Computed values

Task: estimate the r2SCAN+rVV10 result for a bilayer of H-MoSTe (Te-Mo-S from the bottom) on WSe2 in AbA BcB stacking (sites labeled bottom to top, uppercase for anions and lowercase for cations, strained to the same lattice parameter) (remark: not checked against measurements).
Answer: valence band edge E<sub>v</sub> at the zone centre relative to the vacuum above the top surface -6.131 eV, VBM weight on layer 1 from the bottom 2 %, VBM weight on layer 2 from the bottom 98 %, conduction band minimum at K relative to the top vacuum level -5.256 eV, layer-projected weight of the conduction band minimum (CBM) on layer 1 from the bottom 100 % and layer-projected weight of the conduction band minimum (CBM) on layer 2 from the bottom 0.00 %

Task: estimate the DFT-HSE06 result for Fe<sub>Ga</sub> in beta-Ga<sub>2</sub>O<sub>3</sub> (#12) (oct. Ga site, charge state 0, 2S = 5).
Answer: d(Fe–O) for the 5th–6th nearest O atoms 2.12 Å and radial spring constant between iron and the 5th to 6th closest oxygen atoms 1.0 eV/Å²

Task: estimate the r2SCAN+rVV10 result for a surface O atom (bonded to H and Si, and to Al of the adsorbate; donating an H bond to O; level with the adsorbate-free surface's top heavy atom) beside intact adsorbed Al(OMe)3 on (101) face of alpha-cristobalite SiO<sub>2</sub> carrying 4.9 hydroxyls per square nanometre as single silanols (surface concentration Γ = 0.61 nm⁻²).
Answer: r(O-H) 0.98 Å, r(O-Si) 1.68 Å, O(surface)-Al(adsorbate) bond distance 1.93 Å and r(H···O) as hydrogen-bond donor 2.26 Å

Task: estimate the DFT-PBEsol result for the Σ5 (210)[001] symmetric tilt grain boundary in rock-salt TiC (remark: not checked against measurements).
Answer: ideal work of separation 3.85 J m-2

Task: estimate the RPBE-D3//r2SCAN+rVV10 result for BH3 adsorbed on amorphous HfO2 with 6.7 OH per nm² (coverage 0.84 per nm², intact) (remark: not checked against measurements; one small patch, and a learned potential made the glass; counts from the monomer, though the vapour can be largely dimers).
Answer: adsorption energy, negative when adsorption is favourable -1.60 eV

Task: estimate the RPBE//rev-vdW-DF2 result for the reaction WF6(g) + 7/6 Si3H8(g) → WSi2(s) + 3/2 SiF4(g) + 14/3 H2(g) (remark: this method missed its lab check, putting depositions too far uphill).
Answer: reaction energy (electronic) -5.62 eV, reaction Gibbs energy at 200 °C with all gaseous species at partial pressures of 1 bar -7.57 eV, reaction Gibbs energy at 300 °C with all gaseous species at partial pressures of 1 bar -7.94 eV and reaction Gibbs energy at 400 °C with all gaseous species at partial pressures of 1 bar -8.31 eV

Task: estimate the r2SCAN ΔSCF on r2SCAN+rVV10 geometries result for an O atom (bonded to H and C, and to Si of the surface) of intact adsorbed MeOH on Si<sub>0.5</sub>Ge<sub>0.5</sub>(100)-p(2×2) (clean, asymmetric-dimer model) (surface concentration Γ = 0.82 nm⁻²) (remark: not checked against measurements; one random arrangement of the alloy).
Answer: initial-state part of the O 1s shift (relative to O bonded to H and C in gaseous MeOH) 3.78 eV

Q: What does r2SCAN + transition-state theory with r2SCAN vibrations give for Cu-Al divacancy in Cu-Al compound Cu<sub>2</sub>Al<sub>3</sub> (#164) (remark: this method missed its lab check on diffusion in compounds; its lowest form is 2 × Cu vacancy plus Cu on Al's site; a lower path may exist)?
A: The log10 of the defect diffusion coefficient along the c axis in cm²/s at 300 °C is -11.3.

Q: What does DFT-HSE06 give for wurtzite AlN with Sc on 50% of the cation sites, with the dopants filling whole columns along c (stress-free, Al24Sc24N48 cell)?
A: The lattice parameter a is 3.365 Å and the lattice constant c is 4.905 Å.

Q: What does ωB97M-V//ωB97X-D3(BJ) give for the addition WOCl<sub>4</sub>(g) + BCl<sub>3</sub>(g) → W(BCl<sub>2</sub>O)Cl<sub>5</sub>(g) (remark: not checked against measurements)?
A: The enthalpy of reaction at 298 K is -9.7 kJ mol⁻¹, the free enthalpy of reaction Δ<sub>r</sub>G at 100 °C and 1 bar is 49.2 kJ mol⁻¹, the free enthalpy of reaction Δ<sub>r</sub>G at 200 °C and 1 bar is 66.3 kJ mol⁻¹, the free enthalpy of reaction Δ<sub>r</sub>G at 300 °C and 1 bar is 83.3 kJ mol⁻¹ and the free enthalpy of reaction Δ<sub>r</sub>G at 400 °C and 1 bar is 100.3 kJ mol⁻¹.

Q: What does transition-state theory on optB88-vdW//r2SCAN+rVV10 give for butyltrihydroxysilane adsorbed on Ru(0001) (clean surface) (1.01 nm² of surface per supercell) (remark: not checked against measurements)?
A: The Arrhenius activation energy of molecular desorption at 250 °C is 1.37 eV, the log10 k<sub>des</sub> (k<sub>des</sub> in s⁻¹) for desorption of the intact molecule at 150 °C is 2.8, the log10 k<sub>des</sub> (k<sub>des</sub> in s⁻¹) for desorption of the intact molecule at 250 °C is 5.9, the log10 k<sub>des</sub> (k<sub>des</sub> in s⁻¹) for desorption of the intact molecule at 350 °C is 8.0 and the log10 k<sub>des</sub> (k<sub>des</sub> in s⁻¹) for desorption of the intact molecule at 450 °C is 9.5.

Q: What does r2SCAN on r2SCAN+rVV10 geometries give for a surface Mo atom (bonded to H and 10 Mo; level with the adsorbate-free surface's top heavy atom) beside reacted Ta(NMe2)5 (split into C8H24N4Ta (on Mo) and C2H6N (on Mo)) on bare Mo(110) slab (surface concentration Γ = 0.89 nm⁻²) (remark: other products may be lower)?
A: The ground-state Bader charge of Mo is -0.04 e and the net Bader charge of the core-ionized molybdenum atom, core-hole charge included is -0.47 e.

Q: What does LAK on r2SCAN geometries give for R3m InGaZnO<sub>4</sub> with 25% of the Ga atoms replaced by Ce (3.1×10²¹ cm⁻³) (Ga and Zn on separate crystal planes, periodically arranged neutral dopants, cell fixed to the undoped r2SCAN one, spin-orbit interaction omitted) (remark: not checked against measurements; dopant states pin the Fermi level, so the carrier count is an estimate)?
A: The mean energy of the third-lowest majority-spin Ce f level in the conduction band (above the valence band edge) is 5.58 eV, the bottom of the third-lowest majority-spin Ce f level in the conduction band (above the valence band edge) is 5.52 eV, the top of the third-lowest majority-spin Ce f level in the conduction band (above the valence band edge) is 5.66 eV, the filling of the third-lowest majority-spin Ce f level in the conduction band is 0.0 % and the share on Ce of the third-lowest majority-spin Ce f level in the conduction band is 94 %.

Task: estimate the DFT-PBEsol result for a single Cu adatom at a close-packed step on Cu(100) with 50% Zn in the edge row, at every other site (remark: the same calculation in r2SCAN+rVV10 missed its lab check on metal adatoms; the added element's arrangement is assumed).
Answer: E<sub>ads</sub>(step foot) relative to the gas-phase atom (negative = exothermic) -3.787 eV

Q: What does DFT (LDA) give for vacancy-compensated Sc-doped Pca2₁ ZrO<sub>2</sub>, Sc on 6.25% of cation sites and vacancies on 1.56% of O sites ((001) thin film under -1% biaxial strain, one quasirandom Zr<sub>30</sub>Sc<sub>2</sub>O<sub>63</sub> supercell) (remark: not checked against measurements)?
A: The direction-averaged clamped-strain static permittivity is 23.9, the out-of-plane static dielectric constant at fixed strain is 26.5, the tr(ε<sub>∞</sub>)/3 is 5.44, the ε<sub>11</sub>^S (static, a = long axis) is 20.3, the b-axis static k value at fixed strain is 24.9 and the polar-axis (c) static dielectric constant, strain-clamped is 26.5.

Q: What does optB88-vdW//rev-vdW-DF2 give for adsorbed CH<sub>2</sub>C(CH<sub>2</sub>)N on Si-terminated CoSi<sub>2</sub>(111) (remark: the same calculation in rev-vdW-DF2 missed its lab check)?
A: The formation energy (gas-phase references: CH<sub>4</sub>, NH<sub>3</sub>, H<sub>2</sub>) is 2.90 eV.

Task: estimate the HSE06 on r2SCAN geometries result for a Ga atom (bonded to 5 O; 3.96 Å from the defect) at interstitial H (charge +1; as a hydroxyl; nearest metals In at 2.5 Å, Ga at 2.6 Å, Ga at 2.7 Å, Zn at 2.7 Å and In at 3.0 Å) in non-crystalline InGaZnO<sub>4</sub> (remark: such values missed their lab check; a learned potential made the glass).
Answer: ⁷¹Ga quadrupolar coupling constant C_Q -11.1 MHz

Task: estimate the DD-r2SCAN result for Si-site vanadium in beta-Si<sub>3</sub>N<sub>4</sub> (most stable configuration of each charge state) (remark: not checked against measurements).
Answer: trap level E<sub>t</sub> − E<sub>v</sub> (0/−1) 3.05 eV, d(E<sub>T</sub> − E<sub>V</sub>)/dp, 0/-1 level 18 meV/GPa and pressure coefficient of E<sub>C</sub> − ε(0/-1) -4 meV/GPa

Q: What does r2SCAN on HSE06 geometries give for Au<sub>Si</sub>-N<sub>Si</sub> in diamond cubic Si (#227) (charge -1, spin 1/2, about Cs symmetry, nucleus: Si with 3 Si at 2.31 to 2.35 Å and 1 Au at 2.38 Å, 2.38 Å from the atom with the most spin, mean of 2 alike) (remark: the isotropic part lacks core polarization)?
A: The ²⁹Si isotropic hyperfine coupling constant is -111 MHz and the ²⁹Si dipolar hyperfine coupling T (A∥ = a<sub>iso</sub> + 2T) is -20.8 MHz.

Q: What does r2SCAN-D4//PBE0-D3(BJ) give for gaseous MoHCl3(thf)2 (thf: tetrahydrofuran)?
A: The energy of the broken-symmetry singlet relative to the triplet is 50.0 kJ mol⁻¹.

Task: estimate the r2SCAN+rVV10 result for Ge-alloyed polar Pca2₁ Hf<sub>0.5</sub>Zr<sub>0.5</sub>O<sub>2</sub> with Ge on 6.25% of cation sites ((001) thin film under +2% biaxial strain, one quasirandom Hf<sub>15</sub>Zr<sub>15</sub>Ge<sub>2</sub>O<sub>64</sub> supercell) (remark: not checked against measurements).
Answer: calculated energy gap (counting any defect levels) 4.5 eV

Task: estimate the DFT-r2SCAN result for C solute at the Σ9(114)[1-10] STGB in fcc Rh (one impurity atom per 1.23 nm²) (remark: only its sign was checked against measurements; the host has moments that may be an artifact; the fracture surfaces are metastable).
Answer: ΔW<sub>sep</sub> per solute atom (Rice-Wang), solute at the most stable site of either fracture surface, negative for embrittlement -0.83 eV and areal change in separation energy caused by the solute, for the most favorable site on either fracture surface -0.11 J m-2

Q: What does HSE06 (partly with r2SCAN force constants) + T-matrix and Boltzmann transport give for O<sub>N</sub> in hexagonal InN (1×10²⁰ cm⁻³ of defects in the +1 charge state, neglecting phonon-carrier scattering) (remark: the same calculation in r2SCAN missed its lab check on dopants that give free carriers; the defect's scattering is probably a little low)?
A: The lattice thermal conductivity perpendicular to the c axis at 300 K is 105 W/(m·K) and the lattice thermal conductivity along the c axis at 300 K is 109 W/(m·K).

Task: estimate the DFT-PBEsol result for the Σ9 (111)/(-1-15)[1-10] asymmetric tilt grain boundary in fcc Ag (remark: not checked against measurements; may depend on the cell's size).
Answer: ideal work of separation 1.74 J m-2

Task: estimate the PBE0-D3(BJ)//ωB97X-D3(BJ) result for the gas-phase ion-pair formation e⁻ + GaMe2(nPr) → GaMe2⁺ + nPr⁻ + e⁻ (remark: not checked against measurements).
Answer: minimum energy thermochemically required for the reaction at 0 K 9.02 eV

Task: estimate the scalar-relativistic r2SCAN result for the Be–Se pair (neutral atoms, isolated) (energetically lowest electronic state obtained).
Answer: highest occupied molecular orbital energy at a separation of 0.35 Å -3.17 eV, highest occupied molecular orbital energy at a separation of 0.4 Å -3.62 eV, highest occupied molecular orbital energy at a separation of 0.45 Å -4.68 eV, highest occupied molecular orbital energy at a separation of 0.5 Å -5.61 eV, highest occupied molecular orbital energy at a separation of 0.6 Å -6.18 eV and highest occupied molecular orbital energy at a separation of 0.7 Å -6.14 eV

Task: estimate the scalar-relativistic r2SCAN result for an isolated pair of neutral In and W atoms (lowest electronic state found).
Answer: energy gap between the two lowest electronic configurations found at 0.9 Å 0.12 eV, energy gap between the two lowest electronic configurations found at 1 Å 0.11 eV, energy gap between the two lowest electronic configurations found at 1.1 Å 0.27 eV, energy gap between the two lowest electronic configurations found at 1.2 Å 0.05 eV, energy gap between the two lowest electronic configurations found at 1.3 Å 0.02 eV and energy gap between the two lowest electronic configurations found at 1.4 Å 0.62 eV

Task: estimate the DFT-HSE06 result for Ga<sub>In</sub>-V<sub>In</sub> in bixbyite In<sub>2</sub>O<sub>3</sub> (#206) (charge 0, spin 1/2, on the In site with 6 O at a mean 2.19 Å and the In site with 6 O at a mean 2.19 Å, about C1 symmetry, nucleus: O with 1 O at 1.31 Å and 2 In at 2.45 to 2.49 Å, with the most spin) (remark: the sign means little, as η is near 1).
Answer: quadrupolar coupling constant χ of oxygen-17 -14.0 MHz and nuclear quadrupole coupling asymmetry η 1

Q: What does r2SCAN on r2SCAN+rVV10 geometries give for a W atom (in F5W; bonded to 5 F, and to 2 W of the surface) of the adsorbed product of the step WF6 → WF5* + F* on bare W(110) slab (surface concentration Γ = 0.88 nm⁻²) (remark: the product may have lower forms)?
A: The ground-state Bader charge of W is 1.99 e, the net Bader charge of the core-ionized tungsten atom, core-hole charge included is 1.58 e and the Bader electrons gained by the adsorbate upon core-hole creation (overestimates the charge transfer) is 1.38.

Q: What does PBEsol on HSE06 geometries give for Al on Sn's site next to a vacancy of O in rutile SnO2 (P42/mnm) (charge +2, spin 1/2, about Cs symmetry, nucleus: Sn with 6 O at 2.04 to 2.10 Å, 4.91 Å from the atom with the most spin, mean of 2 alike)?
A: The Voronoi atomic spin population ρ is -0.001 electrons.

Q: What does scalar-relativistic r2SCAN give for an isolated pair of neutral Ca and Ru atoms (lowest electronic state found)?
A: The highest occupied molecular orbital energy at a separation of 2 Å is -3.68 eV.

Q: What does DFT-r2SCAN give for an In atom (bonded to 5 O and 1 H; to 5 O without the defect; 2.08 Å from the defect) at an O vacancy holding one H (charge +1; as H on metal; the missing O was bonded to 3 In and 1 Zn; nearest metals Zn at 1.8 Å, In at 2.1 Å, In at 2.3 Å, In at 2.6 Å and In at 3.4 Å) in amorphous indium-zinc oxide (2:1 In:Zn) (remark: not checked against measurements; a learned potential made the glass; without the cell's charged background, about 0.2 eV higher per unit of positive charge; with the core hole its sign may differ)?
A: The initial-state ΔBE(In 1s) vs. the In mean in the defect-free film is 0.12 eV and the initial-state In 1s core-level binding energy shift relative to the same atom in the defect-free structure is 0.19 eV.